Simulation summary

* Zn2SiS4 (P-42m): r2SCANh net magnetization 0.00 μB per atom
* Li2SiF6 (P42/mnm): PBE net magnetization 0.00 μB per atom
* half-Heusler HfRhBi: PBE net magnetization 0.00 μB per atom
* Rb3Zr2Cl9 (R-3c): r2SCAN+rVV10 calculated electronic band gap 0.77 eV